Computed values

According to MACE-MPA-0 (machine-learned potential), CoPd3Ge2Si2 (Pm) has a bulk modulus B_0 of 138 GPa.
According to PET-OMAD-S (machine-learned potential), NaPt4Sb2 (R-3m) has a bulk modulus B_0 of 65 GPa.